Computed values

* orthorhombic CuAlTiS4 (Imma), 300 K: r²SCAN Λ_median of heat-carrying phonons 87 nm, median group velocity v_g of the heat carriers 3.5 km s⁻¹, median phonon scattering time for heat-carrying modes 20 ps
* WMoSeS3 (P3m1): r²SCAN Kurtz–Perry effective second-harmonic generation coefficient d_KP 2.85 pm/V, max. d_SHG (all polarizations parallel) 4.08 pm/V, Miller δ 0.002 pm/V
* orthorhombic CaTe2O5 (Pbcn), 300 K: r²SCAN force from third-order IFCs as % of that from second-order IFCs at classical thermal displacements 17, percentage of the inverse lifetime of heat-carrying phonons due to four-phonon collisions 20, wave-like tunneling share of κ_L in percent 25
* rhombohedral La6WO12 (R-3), electrons in the conduction band: HSE06 with spin–orbit coupling (remark: The electrons are so heavy that they may hop rather than move in bands, which the calculation assumes) max. power factor/τ (T = 300 K) 3.4 ×10¹⁰ W/(m K² s), max. power factor/τ (T = 600 K) 2.3 ×10¹⁰ W/(m K² s), max. power factor/τ (T = 900 K) 1.7 ×10¹⁰ W/(m K² s)
* monoclinic ZnInGaTe2Se2 (C2): r2SCAN+rVV10 and r2SCAN (remark: signs depend on the cell's orientation) d14 coefficient -1.2 pC/N, d16 coefficient -5.5 pC/N, d21 coefficient -2.2 pC/N, d22 coefficient -1.1 pC/N, d23 coefficient 3.5 pC/N, d25 coefficient -3.2 pC/N
* InGeO3 (P-31m), electrons: HSE06 with spin–orbit coupling thermoelectric power at 900 K and a carrier density of 1e+18 cm⁻³ -467 μV/K, thermoelectric power at 900 K and a carrier density of 1e+19 cm⁻³ -273 μV/K, thermoelectric power at 900 K and a carrier density of 1e+20 cm⁻³ -107 μV/K
* cubic ordered Cd0.875Zn0.125Te (F-43m): r2SCAN+rVV10 root-mean-square displacement of Cd along one axis at 0 K 0.049 Å, root-mean-square displacement of Zn along one axis at 0 K 0.053 Å, root-mean-square displacement of Te along one axis at 0 K 0.043 Å
* triclinic MoTe4Br (P-1): HSE06 with spin–orbit coupling σ/τ in the direction of maximum conductivity at zero doping and T = 600 K 8.4e-05 ×10¹⁸ per Ω m s, σ/τ in the direction of maximum conductivity at zero doping and T = 900 K 0.0088 ×10¹⁸ per Ω m s, undoped σ/τ along the second-best conducting axis at 600 K 3.3e-05 ×10¹⁸ per Ω m s, undoped σ/τ along the second-best conducting axis at 900 K 0.0035 ×10¹⁸ per Ω m s, intrinsic conductivity per relaxation time σ/τ at 600 K along the least conductive axis 2.4e-05 ×10¹⁸ per Ω m s, intrinsic conductivity per relaxation time σ/τ at 900 K along the least conductive axis 0.0029 ×10¹⁸ per Ω m s
* monoclinic Zn2CoTeO6 (C2/c): r2SCAN+U nearest-neighbour Te–O distance 1.91 Å, nearest-neighbour Zn–O distance 1.92 Å, nearest-neighbour Co–O distance 2.05 Å
* monoclinic Sr5Ge2N6 (C2/c), 300 K: r²SCAN Λ_median of heat-carrying phonons 1.9 nm, median group velocity v_g of the heat carriers 1.5 km s⁻¹, median phonon scattering time for heat-carrying modes 1.4 ps
* tetragonal Nb3Te2 (I4/mmm): r2SCAN+rVV10 root-mean-square displacement of Nb along one axis at 0 K 0.036 Å, root-mean-square displacement of Te along one axis at 0 K 0.036 Å
* trigonal Ca10(PO4)6Se (P-3): r²SCAN c_V(298 K) 0.681 J/(g K)